First-principles data

DFT (r2SCAN) run on Si at the Σ13 (510)[001] STGB in fcc Al, lowest-energy site, one solute atom per 1.22 nm² finished: nearest Al neighbor distance of the Si solute = 2.61 Å, V_Voronoi of the Si solute = 14.5 Å^3